- Li3AuC4 in R-3m: r2SCAN formation energy per atom 0.13 eV/atom
- monoclinic Cu2NiO3 in C2: r2SCAN formation energy per atom -0.85 eV/atom
- triclinic RhIr3PbB4 in P-1: PBE formation energy per atom -0.16 eV/atom
- FeO in I-4m2: r²SCAN+U formation energy per atom -1.36 eV/atom; vs lab value: FeO (Fm-3m): formation enthalpy = -272 kJ/mol
- tetragonal Li2SiP2 in I-42d: r2SCAN formation energy per atom -0.58 eV/atom
- trigonal BiInTe3 in P3m1: rev-vdW-DF2 formation energy per atom -0.21 eV/atom
- orthorhombic CrN in Imm2: r2SCAN formation energy per atom -0.60 eV/atom; vs lab value: CrN (Fm-3m): formation enthalpy = -123.1 kJ/mol (298 K)
- tetragonal RbMnCrTe2 in I-4m2: r2SCAN formation energy per atom -0.76 eV/atom
- LuCrO4 in I41/a: r2SCAN formation energy per atom -2.79 eV/atom
- rhombohedral CsSc(CO3)2 in R-3m: r2SCAN formation energy per atom -2.27 eV/atom
- orthorhombic Tl3Mg2F7 in Cmmm: r2SCAN formation energy per atom -2.87 eV/atom
- monoclinic Ti5NbO12 in C2/m: r2SCAN formation energy per atom -3.23 eV/atom